First-principles data

Compound	Symmetry	Theory	Result
AcMnPtO6	P312, #149	r2SCAN meta-GGA	magnitude of the Mn spin magnetic moment with spin-orbit coupling 2.41 Bohr magnetons; magnitude of the Pt spin magnetic moment with spin-orbit coupling 0.23 Bohr magnetons; net spin magnetic moment including spin–orbit interaction 2.13 μB per formula unit
Li2CdNpF8	I-4, #82	r2SCAN meta-GGA	magnitude of the Np spin magnetic moment with spin-orbit coupling 2.49 Bohr magnetons; net spin magnetic moment including spin–orbit interaction 2.87 μB per formula unit
K2InTiI6	P1, #1	r²SCAN+U+rVV10	magnitude of the Ti spin magnetic moment with spin-orbit coupling 0.99 Bohr magnetons
Ti2IrZn	Cmcm, #63	r2SCAN meta-GGA	magnitude of the Ti spin magnetic moment with spin-orbit coupling 0.17 Bohr magnetons
PuRe2SiC	Cmcm, #63	r2SCAN meta-GGA	magnitude of the Pu spin magnetic moment with spin-orbit coupling 4.33 Bohr magnetons
TiCoCuSn	F-43m, #216	r2SCAN meta-GGA	magnitude of the Co spin magnetic moment with spin-orbit coupling 0.88 Bohr magnetons
MnUCl6	P-31c	r²SCAN+U+rVV10	magnitude of the Mn spin magnetic moment with spin-orbit coupling 4.48 Bohr magnetons; magnitude of the U spin magnetic moment with spin-orbit coupling 1.76 Bohr magnetons; net spin magnetic moment including spin–orbit interaction 6.87 μB per formula unit
YMn6Ga2Sn4	P6/mmm, #191	r2SCAN meta-GGA	magnitude of the Y spin magnetic moment with spin-orbit coupling 0.25 Bohr magnetons; magnitude of the Mn spin magnetic moment with spin-orbit coupling 3.67 Bohr magnetons; net spin magnetic moment including spin–orbit interaction 20.74 μB per formula unit
K2PtPu3O12	P1, #1	r2SCAN meta-GGA	magnitude of the Pu spin magnetic moment with spin-orbit coupling 1.74 Bohr magnetons; net spin magnetic moment including spin–orbit interaction 1.87 μB per formula unit
K2CoSnO4	I-4	r²SCAN+U	magnitude of the Co spin magnetic moment with spin-orbit coupling 2.50 Bohr magnetons; net spin magnetic moment including spin–orbit interaction 3.00 μB per formula unit
Ba2HfVS6	Fm-3m, #225	r2SCAN meta-GGA	magnitude of the V spin magnetic moment with spin-orbit coupling 1.18 Bohr magnetons; net spin magnetic moment including spin–orbit interaction 1.02 μB per formula unit
Eu6SbO12	R-3, #148	r2SCAN meta-GGA	magnitude of the Eu spin magnetic moment with spin-orbit coupling 5.85 Bohr magnetons; net spin magnetic moment including spin–orbit interaction 34.86 μB per formula unit
Ba2FeTe3	Pnma, #62	r²SCAN+rVV10	magnitude of the Fe spin magnetic moment with spin-orbit coupling 3.32 Bohr magnetons
Ag3AuIn3O8	P-1, #2	r2SCAN meta-GGA	magnitude of the Au spin magnetic moment with spin-orbit coupling 0.29 Bohr magnetons
NbCoRhPt	Pmmm, #47	r2SCAN meta-GGA	magnitude of the Co spin magnetic moment with spin-orbit coupling 1.64 Bohr magnetons
Hf6MnTe2	P-62m	r2SCAN meta-GGA	magnitude of the Mn spin magnetic moment with spin-orbit coupling 2.29 Bohr magnetons; net spin magnetic moment including spin–orbit interaction 2.04 μB per formula unit